First-principles data

crystal & symmetry & theory & remark & formation energy referenced to the Fd$\bar{3}$m phases of Sc$_2$Ni$_2$Se$_7$ and Sc$_2$Pt$_2$Se$_7$ [meV/atom] \\
\hline
Sc$_2$NiPtSe$_7$ & Imma, no. 74 & DFT (LDA) & doubtful: it includes the strain energy of another functional's geometry & 5.874 \\